Within r²SCAN, Zr3Rh2PdZn2Al (Amm2) is found to have an average imaginary part of the interband relative permittivity (800–2500 nm) of 39. SrPtSb2 (Cmcm) was studied in r²SCAN+rVV10, where its average imaginary part of the interband relative permittivity (800–2500 nm) equals 27. TaNi2Cu (I4/mmm) was studied in r²SCAN, where its average imaginary part of the interband relative permittivity (800–2500 nm) equals 30. HfTe3 (Cmcm) was studied in r²SCAN+rVV10, where its average imaginary part of the interband relative permittivity (800–2500 nm) equals 13. Ag2Au3In (Pmmn) was studied in r²SCAN, where its average imaginary part of the interband relative permittivity (800–2500 nm) equals 47. NiRhAs (P4/nmm) was studied in r²SCAN, where its average imaginary part of the interband relative permittivity (800–2500 nm) equals 26. Within r²SCAN, LaScPt2Sn2 (P-3m1) is found to have an average imaginary part of the interband relative permittivity (800–2500 nm) of 21. Within r²SCAN, CaYAg4 (Cmmm) is found to have an average imaginary part of the interband relative permittivity (800–2500 nm) of 18. Within r²SCAN, Zr4AgC3 (P6_3/mmc) is found to have an average imaginary part of the interband relative permittivity (800–2500 nm) of 34. Within r²SCAN, Ir2GeSi (P2_1/c) is found to have an average imaginary part of the interband relative permittivity (800–2500 nm) of 13. Zr3Pd2PtGa3 (P-6) was studied in r²SCAN, where its average imaginary part of the interband relative permittivity (800–2500 nm) equals 29. Within r²SCAN, Ti2As (Pnma) is found to have an average imaginary part of the interband relative permittivity (800–2500 nm) of 36. AlZr4N3 (P6_3/mmc) was studied in r²SCAN, where its average imaginary part of the interband relative permittivity (800–2500 nm) equals 45. Within r²SCAN, PdCuAg (Cmcm) is found to have an average imaginary part of the interband relative permittivity (800–2500 nm) of 22. Within r²SCAN, Ti4Ga2AlGe5 (I-4m2) is found to have an average imaginary part of the interband relative permittivity (800–2500 nm) of 32. Hf2GaC (R3m) was studied in r²SCAN, where its average imaginary part of the interband relative permittivity (800–2500 nm) equals 26. Within r²SCAN, ZrZnGaAl (Pmmm) is found to have an average imaginary part of the interband relative permittivity (800–2500 nm) of 11. Nb5Ru6Al (Immm) was studied in r²SCAN, where its average imaginary part of the interband relative permittivity (800–2500 nm) equals 38. Within r²SCAN, SrIr2Zn2B (P4/mmm) is found to have an average imaginary part of the interband relative permittivity (800–2500 nm) of 11. Within r²SCAN, Ag3Bi3AlS8 (R-3m) is found to have an average imaginary part of the interband relative permittivity (800–2500 nm) of 4.0. Within r²SCAN, Zr6PdC4 (Cmcm) is found to have an average imaginary part of the interband relative permittivity (800–2500 nm) of 35. Hf2ZrNi4Ge4 (Immm) was studied in r²SCAN, where its average imaginary part of the interband relative permittivity (800–2500 nm) equals 31. Within r²SCAN, Pd6AuBi3 (C2/m) is found to have an average imaginary part of the interband relative permittivity (800–2500 nm) of 41. Within r²SCAN, MgRuPtSn (Pmmm) is found to have an average imaginary part of the interband relative permittivity (800–2500 nm) of 24. TaNi2Sb2 (Pnma) was studied in r²SCAN+rVV10, where its average imaginary part of the interband relative permittivity (800–2500 nm) equals 19. Ca3Pt4Ge4 (Immm) was studied in r²SCAN, where its average imaginary part of the interband relative permittivity (800–2500 nm) equals 22. Within r²SCAN, CoPd2Ag (R-3m) is found to have an average imaginary part of the interband relative permittivity (800–2500 nm) of 31. Sc3CSb (Cmmm) was studied in r²SCAN, where its average imaginary part of the interband relative permittivity (800–2500 nm) equals 18. Within r²SCAN, RuBiAs (P2_1/c) is found to have an average imaginary part of the interband relative permittivity (800–2500 nm) of 30. YReB4 (Pbam) was studied in r²SCAN, where its average imaginary part of the interband relative permittivity (800–2500 nm) equals 20. NiRhSn4 (I4/mcm) was studied in r²SCAN, where its average imaginary part of the interband relative permittivity (800–2500 nm) equals 38. AuSi (C2/m) was studied in r²SCAN, where its average imaginary part of the interband relative permittivity (800–2500 nm) equals 14.